r²SCAN run on Sn-In-Al-O glass (cation ratio Sn:In:Al = 65:22:13) (remark: a learned potential made the glass) finished: DC dielectric constant = 14.2
r²SCAN run on germanium-arsenic-selenium glass (31 at.% Ge, 36 at.% As and 33 at.% Se) (remark: a learned potential made the glass) finished: DC dielectric constant = 15.2
r²SCAN run on amorphous In47Al40Zn13 oxide (remark: a learned potential made the glass) finished: DC dielectric constant = 12.2
r²SCAN run on Al-Zr-Hf-O glass (cation ratio Al:Zr:Hf = 42:37:21) (remark: a learned potential made the glass) finished: DC dielectric constant = 16.1
r²SCAN run on amorphous In57Ga33Sn10 oxide (remark: a learned potential made the glass) finished: DC dielectric constant = 14.9
r²SCAN run on Si28.2B10.4O39.9N21.5 glass (remark: a learned potential made the glass) finished: DC dielectric constant = 4.76
r²SCAN run on Hf-doped La2O3 glass (15 cation % Hf) (remark: a learned potential made the glass) finished: DC dielectric constant = 25.5
r²SCAN run on Ba-doped SiO2 glass (19 cation % Ba) (remark: a learned potential made the glass) finished: DC dielectric constant = 5.80
r²SCAN run on Ti-Sr-O glass (cation ratio Ti:Sr = 54:46) (remark: a learned potential made the glass) finished: DC dielectric constant = 16.8
r²SCAN run on Zn-Ga-Sn-O glass (cation ratio Zn:Ga:Sn = 63:26:11) (remark: a learned potential made the glass) finished: DC dielectric constant = 13.0
r²SCAN run on La-doped TiO2 glass (13 cation % La) (remark: a learned potential made the glass) finished: DC dielectric constant = 29.5
r²SCAN run on Sr-doped Al2O3 glass (17 cation % Sr) (remark: a learned potential made the glass) finished: DC dielectric constant = 9.06
r²SCAN run on In-Ga-Hf-O glass (cation ratio In:Ga:Hf = 67:26:7) (remark: a learned potential made the glass) finished: DC dielectric constant = 16.2
r²SCAN run on germania glass (remark: a learned potential made the glass) finished: DC dielectric constant = 5.43
r²SCAN run on La-doped ZrO2 glass (15 cation % La) (remark: a learned potential made the glass) finished: DC dielectric constant = 23.3
r²SCAN run on amorphous Al68Si20Hf12 oxide (remark: a learned potential made the glass) finished: DC dielectric constant = 8.85